When Bi1 O5 Tl2 in C2/c is calculated with DFT (r2SCAN), the near-Fermi-level density of states (DOS, window half-width ≈ 0.4 eV) is 0.191 states/eV per atom.

When Ag1 Cu7 in Fm-3m is calculated with GFN1-xTB (tight binding), the polycrystalline longitudinal sound velocity is 3.773 km s⁻¹, the transverse acoustic velocity v<sub>T</sub> in polycrystalline form is 1.687 km s⁻¹ and the θ<sub>D</sub> from the mean sound velocity is 232.0 K.

When Cd1 K2 Si1 Te4 in Fmm2 (biaxially strained by +2.25% in the (010) plane, cell otherwise fixed) is calculated with DFT (r2SCAN), the computed minimum direct band gap is 1.058 eV.

When chlorothiazide (C<sub>7</sub>H<sub>6</sub>ClN<sub>3</sub>O<sub>4</sub>S<sub>2</sub>) in P1 is calculated with DFT (LDA), the computed VBM–CBM gap is 3.33 eV.

When rhombohedral potassium niobium oxide in R3m (biaxially strained by -4.5% in the (11-20) plane, cell otherwise fixed) is calculated with SCAN+rVV10, the effective mass of electrons is 0.42 m0.

When Ag2 Bi4 Mg2 Sr3 in P-3m1 is calculated with DFT-PBEsol, the V/N is 30.2 Å³/atom.

When Ca2 Mo1 O6 Ru1 in C2/m is calculated with mBEEF, the computed VBM–CBM gap is 0.00 eV.

When Co1 Fe5 Ni1 in R3m (ε<sub>biax</sub> = +4.5% in the (10-10) plane) is calculated with DFT-PBEsol (remark: doubtful: the cells may be in different spin or electronic states, so their differences needn't come from the stated change), the V/N is 10.7 Å³/atom.